Simulation summary

We ran DFT (PBEsol) on the (110) surface of TaRh<sub>2</sub>Al intermetallic (P4/mmm) (6.1 Å thick layer) (remark: doubtful) and found that its N(E) within ~0.2 eV of E<sub>F</sub> is 0.690 states/eV per atom.
When Ti2NbMoC4 (R-3m) is calculated with HSE06 hybrid DFT, the N(E) within ~0.2 eV of E<sub>F</sub> is 0.301 states/eV per atom.
We ran WC on the (100) surface of Co<sub>3</sub>Ag<sub>2</sub>Al intermetallic (C2/m) (4.1 Å thick layer) and found that its N(E) within ~0.2 eV of E<sub>F</sub> is 1.326 states/eV per atom, its spin polarisation near the Fermi level is -73.47 % and its largest on-site spin moment is 1.712 μ_B.
We ran optB88-vdW on a sheet of platinum tantalum selenide (PtTa<sub>2</sub>Se<sub>6</sub>) (C2/m) (number of layers: 2) and found that its N(E) within ~0.2 eV of E<sub>F</sub> is 0.163 states/eV per atom.
When Ta<sub>4</sub>Ru intermetallic (I4/m) is calculated with r2SCAN meta-GGA, the N(E) within ~0.2 eV of E<sub>F</sub> is 0.590 states/eV per atom.
We ran r2SCAN meta-GGA on a (100) film of Y<sub>2</sub>Ni<sub>2</sub>Sn intermetallic (about 7 Å thick, orientation given in the ordered crystal's axes, with copper in place of the outermost nickel) and found that its N(E) within ~0.2 eV of E<sub>F</sub> is 0.537 states/eV per atom.
We ran DFT (PBEsol) on the (10-10) surface of Ti6SnSb2 (P-62m) (18.6 Å film) and found that its N(E) within ~0.2 eV of E<sub>F</sub> is 1.027 states/eV per atom.
When the (110) surface of ScHfIrCu intermetallic (F-43m) (6.8 Å thick layer) is calculated with vdW-DF3-opt2, the N(E) within ~0.2 eV of E<sub>F</sub> is 0.660 states/eV per atom.
When the (100) surface of ScPd2In7 (I4/mmm) (4.5 Å film) is calculated with BEEF-vdW, the N(E) within ~0.2 eV of E<sub>F</sub> is 0.721 states/eV per atom.
We ran HSE06 hybrid DFT on the (110) surface of Co<sub>3</sub>Pt<sub>5</sub> intermetallic (P4/mmm) (9.5 Å thick layer) (remark: doubtful: the cells may be in different spin or electronic states, so their differences needn't come from the stated change) and found that its N(E) within ~0.2 eV of E<sub>F</sub> is 0.273 states/eV per atom, its spin polarisation near the Fermi level is -13.37 % and its largest on-site spin moment is 2.560 μ_B.
When the (001) surface of GdRu2B2 (Fddd) (7.3 Å film) is calculated with DFT (PBEsol), the N(E) within ~0.2 eV of E<sub>F</sub> is 0.364 states/eV per atom, the spin polarisation near the Fermi level is 2.82 % and the largest on-site spin moment is 6.955 μ_B.
When the (11-20) surface of BaPt3 (R-3m) (6.8 Å film) is calculated with r2SCAN+SOC, the N(E) within ~0.2 eV of E<sub>F</sub> is 0.791 states/eV per atom.